transition-state theory on optB88-vdW//r²SCAN+rVV10 gives the reaction C6H15Si* + H2O → C6H16OSi + H* at a full inhibitor layer of butyl(dimethylamino)dimethylsilane (bound by SiMe2(nBu)(NMe2) + H* → SiC6H15* + C2H7N; 2.5 per nm²) on a-HfO2 with a surface OH coverage of 6.7 per nm² (surface cell area 1.19 nm², p = 10 Pa) (remark: r2SCAN+rVV10 missed its lab check on layers' densities and losses; one patch of a glass that a learned potential made; the saddle may be that of another motion; with estimated vibrations) a log10 of the rate constant from the adsorbed state in s⁻¹ at 250 °C of 1.9.
transition-state theory on rev-vdW-DF2//r²SCAN+rVV10 predicts that the reaction [C5H7O2]* + Ru(tmm)(CO)3 → [C5H7O2]Ru(tmm)(CO)2* + CO (Ru(tmm)(CO)3 = tricarbonyl(trimethylenemethane)ruthenium) at a full inhibitor layer of acetylacetone (enol) (bound by Hacac + OH* → C5H7O2* + H2O; 2.5 per nm²) on model Ru native oxide: disordered RuO2 overlayer on Ru(0001), 3.8 OH per nm² (surface cell area 1.57 nm², p = 10 Pa) (remark: not checked against measurements; its electronic state is in doubt; one patch of a glass that a learned potential made; with estimated vibrations) has a log10 of the rate constant from the adsorbed state in s⁻¹ at 250 °C of -2.7.
transition-state theory on ωB97M-V//r²SCAN+rVV10 predicts that the reaction O-[C3H9Si]* + GaCl3 → O-GaCl2* + [C3H9Si]Cl at a full inhibitor layer of (dimethylamino)trimethylsilane (bound by SiMe3(NMe2) + H* → SiC3H9* + C2H7N; 2.8 per nm²) on a-SiO2 with a surface OH coverage of 4.1 per nm² (surface cell area 1.45 nm², p = 10 Pa) (remark: not checked against measurements; one patch of a glass that a learned potential made; the slab has a lower form; with estimated vibrations) has a log10 of the rate constant from the adsorbed state in s⁻¹ at 250 °C of -1.0.
transition-state theory on optB88-vdW//r²SCAN+rVV10 gives the reaction NiCp2 → Ni(C5H5)* + C5H5* (NiCp2 = bis(cyclopentadienyl)nickel) at a full inhibitor layer of aniline (bound by aniline → C6H6N* + ½ H2; 4.5 per nm²), less one molecule per cell, on clean (100)-oriented TiN surface (surface cell area 1.78 nm², p = 10 Pa) (remark: not checked against measurements; from a constrained structure, not a true saddle; with estimated vibrations) a log10 of the rate constant from the adsorbed state in s⁻¹ at 250 °C of -20.5.
transition-state theory on rev-vdW-DF2//r²SCAN+rVV10 gives the reaction O-H* + MoO2Cl2 → O-MoO2Cl* + HCl at a full inhibitor layer of 3-hexyne (bound by hexyne + H* → C6H11*; 2.7 per nm²), less one molecule per cell, on amorphous WO3 slab with a surface OH density of 4.1 per nm², modeling the native oxide on tungsten (surface cell area 1.46 nm², p = 10 Pa) (remark: not checked against measurements; one patch of a glass that a learned potential made; the top may be a constrained point on the way into the layer; with estimated vibrations) a log10 of the rate constant from the adsorbed state in s⁻¹ at 400 °C of 8.8, a log10(k_−1/s⁻¹) for the reverse step at 400 °C of 12.2 and a log10 of the fraction of impinging molecules that react at 400 °C of -5.4.
transition-state theory on optB88-vdW//r²SCAN+rVV10 gives the reaction [C8H17S]* + RuO4 → [C8H17S]ORuO3* at a full inhibitor layer of 1-octanethiol (bound by OctSH → C8H17S* + ½ H2; 6.1 per nm²) on bare (111) face of copper (surface cell area 1.48 nm², p = 10 Pa) (remark: not checked against measurements; from a constrained structure, not a true saddle; the top may be a constrained point on the way into the layer; with estimated vibrations) a log10 of the rate constant from the adsorbed state in s⁻¹ at 250 °C of -11.5.
transition-state theory on optB88-vdW//r²SCAN+rVV10 gives the reaction O-H* + MoCl5 → O-MoCl4* + HCl at a full inhibitor layer of benzoic acid (bound by PhCOOH + OH* → C7H5O2* + H2O; 4.5 per nm²) on a-Al2O3 with a surface OH coverage of 7.2 per nm² (surface cell area 1.11 nm², p = 10 Pa) (remark: not checked against measurements; from a constrained structure, not a true saddle; one patch of a glass that a learned potential made; the slab has a lower form; with estimated vibrations) a log10 of the rate constant from the adsorbed state in s⁻¹ at 400 °C of -25.5.
transition-state theory on optB88-vdW//r²SCAN+rVV10 predicts that the reaction Ru(EtCp)2 → Ru(EtCp)* + EtCp* (Ru(EtCp)2 = bis(ethylcyclopentadienyl)ruthenium) on hydroxylated hexagonal La2O3(0001), with 10.0 OH per nm² (1.20 nm² cell, gas at 10 Pa) (remark: r2SCAN+rVV10 missed its lab check on sticking probabilities; crowded by its periodic images; the saddle covers only part of the step; the slab has a lower form; the surface has many forms, and lower ones may exist; with estimated vibrations) has a log10 of the rate constant from the adsorbed state in s⁻¹ at 250 °C of -13.3.
transition-state theory on rev-vdW-DF2//r²SCAN+rVV10 predicts that the reaction O-H* + Ru(tmm)(CO)3 → O-Ru(CO)3(tmm·H)* (Ru(tmm)(CO)3 = tricarbonyl(trimethylenemethane)ruthenium) at a full inhibitor layer of butylphosphonic acid (bound by BuPO3H2 + OH* → PC4H10O3* + H2O; 3.4 per nm²), less one molecule per cell, on amorphous MoO3 with 4.1 OH/nm² (model of the native oxide on Mo) (surface cell area 1.46 nm², p = 10 Pa) (remark: not checked against measurements; a structure isn't fully relaxed; from a constrained structure, not a true saddle; one patch of a glass that a learned potential made; the reference layer relaxed to a lower form; with estimated vibrations) has a log10 of the rate constant from the adsorbed state in s⁻¹ at 250 °C of -2.8.
transition-state theory on rev-vdW-DF2//r²SCAN+rVV10 predicts that the reaction [C12H28NSi]* + Ru(EtCp)2 → EtCp* + [C12H28NSi]Ru(EtCp)* (Ru(EtCp)2 = bis(ethylcyclopentadienyl)ruthenium) at a full inhibitor layer of (dimethylamino)dimethyl(octyl)silane (bound by SiMe2(nOct)(NMe2) → SiC12H28N* + ½ H2; 1.9 per nm²) on bare (0001) face of ruthenium (surface cell area 1.57 nm², p = 10 Pa) (remark: not checked against measurements; from a constrained structure, not a true saddle; with estimated vibrations) has a log10 of the rate constant from the adsorbed state in s⁻¹ at 250 °C of -29.3.
transition-state theory on rev-vdW-DF2//r²SCAN+rVV10 gives the reaction SiMe3(NMe2) → SiMe3* + NMe2* (SiMe3(NMe2) = (dimethylamino)trimethylsilane) on a-Ta2O5 with a surface OH coverage of 4.7 per nm² (surface cell area 1.27 nm², p = 10 Pa) (remark: this method missed its lab check on sticking probabilities; one patch of a glass that a learned potential made; the slab has a lower form; with estimated vibrations) a log10 of the rate constant from the adsorbed state in s⁻¹ at 250 °C of 5.1.
transition-state theory on optB88-vdW//r²SCAN+rVV10 gives the reaction [C6H6N]* + Hf(NMe2)4 → NMe2* + [C6H6N]Hf(NMe2)3 (Hf(NMe2)4 = tetrakis(dimethylamido)hafnium) at a full inhibitor layer of aniline (bound by aniline → C6H6N* + ½ H2; 3.9 per nm²) on (110) face of molybdenum with a half monolayer of atomic oxygen adsorbed in threefold hollow positions (2×1 periodicity) (surface cell area 1.82 nm², p = 10 Pa) (remark: not checked against measurements; from a constrained structure, not a true saddle; with estimated vibrations) a log10 of the rate constant from the adsorbed state in s⁻¹ at 250 °C of -25.7.
transition-state theory on optB88-vdW//r²SCAN+rVV10 gives the reaction Ge-H* + SiH3Cl → Ge-SiH3* + HCl on Si0.5Ge0.5(100)-(2×1), with one H on each dimer atom (1.22 nm² cell, gas at 10 Pa) (remark: r2SCAN+rVV10 missed its lab check on sticking probabilities; one random arrangement of the alloy; with estimated vibrations) a log10 of the rate constant from the adsorbed state in s⁻¹ at 250 °C of -1.9.
transition-state theory on HSE06-D3(BJ)//r²SCAN+rVV10 gives the reaction RuCp2 → Ru(C5H5)* + C5H5* (RuCp2 = bis(cyclopentadienyl)ruthenium) on hydroxylated wurtzite ZnO(0001), with 5.6 bridging OH per nm² (1.08 nm² cell, gas at 10 Pa) (remark: r2SCAN+rVV10 missed its lab check on sticking probabilities; from a constrained structure, not a true saddle; the polar slab has an unscreened field; with estimated vibrations) a log10 of the rate constant from the adsorbed state in s⁻¹ at 250 °C of -1.5.
transition-state theory on optB88-vdW//r²SCAN+rVV10 predicts that the reaction SiH(NMe2)3 → SiH(NMe2)2* + NMe2* (SiH(NMe2)3 = tris(dimethylamino)silane) at a full inhibitor layer of butanethiol (bound by BuSH → C4H9S* + ½ H2; 6.1 per nm²) on bare (110) face of tungsten (surface cell area 1.48 nm², p = 10 Pa) (remark: not checked against measurements; from a constrained structure, not a true saddle; with estimated vibrations) has a log10 of the rate constant from the adsorbed state in s⁻¹ at 250 °C of -84.8.
transition-state theory on HSE06-D3(BJ)//r²SCAN+rVV10 predicts that the reaction MoCl5 → MoCl4* + Cl* at a full inhibitor layer of acetylacetone (enol) (bound by Hacac + OH* → C5H7O2* + H2O; 3.0 per nm²) on hydroxylated ZrO2(-111) in the monoclinic phase, with 4.5 bridging OH/nm² (surface cell area 1.33 nm², p = 10 Pa) (remark: not checked against measurements; from a constrained structure, not a true saddle; the adsorbed precursor is ionized, so this holds only at about one per cell; the inhibitors move aside, over an unknown barrier; the top may be a constrained point on the way into the layer; with estimated vibrations) has a log10 of the rate constant from the adsorbed state in s⁻¹ at 400 °C of 0.0.